Simulation summary

An In atom (neighbours O at 2.10, 2.13, 2.15, 2.18, 2.29 and 2.31 Å; nearest metal Zn at 3.10 Å; 4.4 Å from the defect) at an O vacancy holding one H (charge 0; as H on metal; the missing O was bonded to 1 In, 1 Ga and 1 Zn; nearest metals Ga at 1.6 Å, In at 1.8 Å, Ga at 2.6 Å, Ga at 3.5 Å and Ga at 3.6 Å) in amorphous-phase InGaZnO4 was studied in HSE06 on r²SCAN geometries (remark: not checked against measurements; a learned potential made the glass; the structure isn't a minimum in HSE06; this method's Ga and In couplings were 30 to 70% too small in two measured radicals; the isotropic part lacks core polarization; this form is never the stable one in HSE06), where its ¹¹⁵In isotropic hyperfine coupling constant equals 60.4 MHz, its ¹¹⁵In A-tensor principal value (smallest by absolute value) equals 59.0 MHz, its middle eigenvalue of the In-115 hyperfine matrix (ordered by magnitude) equals 59.4 MHz and its ¹¹⁵In A-tensor principal value (largest by absolute value) equals 62.9 MHz.